Simulation summary

hexagonal Hf₆CuGa₂ [P-62m]
functional: DFT-PBEsol
density of states within about 0.2 eV of the Fermi energy: 0.938 states/eV per atom

hexagonal Y₃IrAl₃SnGe [P-6], +1.5% strain along [11-20], no Poisson relaxation
functional: hybrid DFT (HSE06)
density of states within about 0.2 eV of the Fermi energy: 0.208 states/eV per atom
strain energy: 2.169 meV per atom
uniaxial normal stress (compression negative): 2.216 GPa

tetragonal UFe₂P₂ [P4/nmm], +1.5% (001) biaxial strain
functional: MS1
density of states within about 0.2 eV of the Fermi energy: 0.859 states/eV per atom
near-E_F spin polarization: 49.74 %
max. atomic spin moment m_s: 0.341 μ_B

rhombohedral IrSn [R-3m]
functional: hybrid DFT (HSE06)
density of states within about 0.2 eV of the Fermi energy: 0.340 states/eV per atom
Fermi-surface average of v_F: 8.279 10⁵ m/s
ΔE relative to P63/mmc: 325.9 meV per atom

trigonal Ti₆O [P-31m], under uniaxial strain of -1% in the [0001] direction
functional: DFT (r2SCAN)
density of states within about 0.2 eV of the Fermi energy: 0.668 states/eV per atom
strain energy: 1.062 meV per atom
uniaxial normal stress (compression negative): -2.423 GPa

rhombohedral SrIn [R-3m], initial structure: R-3m
functional: DFT (LDA)
density of states within about 0.2 eV of the Fermi energy: 0.363 states/eV per atom
Fermi-surface average of v_F: 3.076 10⁵ m/s

Yb2AgAuIn4 [Amm2], +3% uniaxial strain along [010]
functional: rMS-RPBEl
density of states within about 0.2 eV of the Fermi energy: 0.327 states/eV per atom

trigonal PbIr₂S₆ [P-31m]
functional: r2SCAN-L
density of states within about 0.2 eV of the Fermi energy: 1.047 states/eV per atom

cubic BaBiN₃ [Pm-3m], fixed BaBiO₃ cell
functional: PBEsol+SOC
density of states within about 0.2 eV of the Fermi energy: 1.102 states/eV per atom

Cu4AgAl [C2/m]
functional: hybrid DFT (HSE06)
density of states within about 0.2 eV of the Fermi energy: 0.238 states/eV per atom

cubic SrTlO₃ [Pm-3m]
functional: hybrid DFT (HSE06)
density of states within about 0.2 eV of the Fermi energy: 0.126 states/eV per atom

cubic lithium superoxide [Fm-3m]
functional: DFT-PBEsol
density of states within about 0.2 eV of the Fermi energy: 0.701 states/eV per atom
Fermi-surface average of v_F: 6.073 10⁵ m/s
ΔE relative to Pnnm: 947.0 meV per atom

Cu5Al4 [I4/mmm], -3% uniaxial strain along [100]
functional: hybrid DFT (HSE06)
density of states within about 0.2 eV of the Fermi energy: 0.233 states/eV per atom

orthorhombic Nb₃CrN₃ [Immm]
functional: DFT-PBEsol
density of states within about 0.2 eV of the Fermi energy: 0.486 states/eV per atom
near-E_F spin polarization: 20.37 %
max. atomic spin moment m_s: 0.798 μ_B

tetragonal Fe₂CoAlC [P4/mmm], 6 GPa
functional: DFT-PBEsol
density of states within about 0.2 eV of the Fermi energy: 0.949 states/eV per atom
near-E_F spin polarization: -23.33 %
max. atomic spin moment m_s: 0.716 μ_B
spin-orbit-induced magnetic anisotropy energy (positive for an easy axis): -0.022 meV per atom
MCA energy density (+ easy axis, − easy plane): -0.355 MJ/m³
m_L (most magnetic element): 0.009 μ_B

trigonal PdNi₂InSb [P3m1], +1% (0001) biaxial strain
functional: LAK
density of states within about 0.2 eV of the Fermi energy: 0.510 states/eV per atom

tetragonal YCu₄Al₂ [I4/mmm], -3.6% equibiaxial strain in (001), other strain components zero
functional: GAM
density of states within about 0.2 eV of the Fermi energy: 0.360 states/eV per atom
strain energy: 38.85 meV per atom
mean in-plane stress σ_∥ (positive = tensile): -11.89 GPa

orthorhombic Hf₅Pb [Cmmm], fixed Nb₅Pb cell
functional: hybrid DFT (HSE06)
density of states within about 0.2 eV of the Fermi energy: 0.885 states/eV per atom

Pd6Se [R-3m]
functional: SCAN
density of states within about 0.2 eV of the Fermi energy: 0.769 states/eV per atom

tetragonal UCuP₂ [I4/mmm], +4.5% (001) biaxial strain
functional: DFT-PBEsol
density of states within about 0.2 eV of the Fermi energy: 1.510 states/eV per atom
near-E_F spin polarization: 67.23 %
max. atomic spin moment m_s: 1.225 μ_B
strain energy: 30.24 meV per atom
mean in-plane stress σ_∥ (positive = tensile): 6.398 GPa

ZrMnGe [P-62m]
functional: DFT (r2SCAN)
density of states within about 0.2 eV of the Fermi energy: 0.368 states/eV per atom
near-E_F spin polarization: 40.87 %
max. atomic spin moment m_s: 3.213 μ_B

tetragonal tungsten hemiboride [I4/mcm], -2.25% strain along [001], no Poisson relaxation
functional: DFT-PBEsol
density of states within about 0.2 eV of the Fermi energy: 0.580 states/eV per atom
strain energy: 11.40 meV per atom
uniaxial normal stress (compression negative): -13.53 GPa

trigonal Ti₂RhCu₃Al₂ [P3m1]
functional: hybrid DFT (HSE06)
density of states within about 0.2 eV of the Fermi energy: 0.464 states/eV per atom

tetragonal VPd₆In [P4/mmm]
functional: r2SCAN+D3(BJ)
density of states within about 0.2 eV of the Fermi energy: 0.604 states/eV per atom
near-E_F spin polarization: 39.04 %
max. atomic spin moment m_s: 1.459 μ_B